First-principles data

## MoV5 (space group P-3m1, #164), niobium substitutional on vanadium (Nb_V) (site 1 of 3), 1 in 30
PBEsol results
density of states N(E) averaged over approximately EF ± 0.4 eV: 1.367 states/eV per atom

## ScSiTi (space group P4/nmm, #129), tantalum substitutional on titanium (Ta_Ti), 1 in 8
OFR2 results
density of states N(E) averaged over approximately EF ± 0.4 eV: 0.812 states/eV per atom

## Ir4Zr3 (space group R-3, #148), manganese substitutional on iridium (Mn_Ir) (14-fold site), 1 in 16
PBEsol results
density of states N(E) averaged over approximately EF ± 0.4 eV: 0.664 states/eV per atom
spin polarization around the Fermi energy: -4.00 %
net spin magnetisation per cell: 4.496 μB
maximum atom-resolved spin moment: 3.727 μB

## monoclinic niobium ditelluride (space group C2/m, #12), magnesium substitutional on niobium (Mg_Nb) (site 2 of 2), 1 in 9
HSE06 results
density of states N(E) averaged over approximately EF ± 0.4 eV: 0.377 states/eV per atom